Simulation summary

AM05 predicts that InBAsSb (Pmm2) has a volume of 23.2 Å³/atom.

DFT (LDA) predicts that HfSnS₂Se₂ (P3m1) ((0001)-plane biaxial strain: -3.6%, cell clamped out of plane) has a calculated band gap of 0.00 eV.

DFT-PBE predicts that KCuSeO₆ (P312) (under an applied pressure of 12 GPa) (remark: doubtful) has a lattice constant c of 5.372 Å.

DFT-PBEsol predicts that WVN₂ (P4/mmm) (remark: doubtful) has a volume of 9.3 Å³/atom.